First-principles data

Cu [Fm-3m], uniaxial tension along [100] superimposed on a constant hydrostatic pressure of 4 GPa, other stress components relaxed, stress and strain relative to the hydrostatic state by DFT-r2SCAN (remark: past the first instability in r2SCAN) → distance between the Cu-Cu neighbours that the load stretches most (at 40% tensile strain) 2.982 Å, distance between the Cu-Cu neighbours that the load stretches most (at 42.5% tensile strain) 3.018 Å, distance between the Cu-Cu neighbours that the load stretches most (at 45% tensile strain) 3.054 Å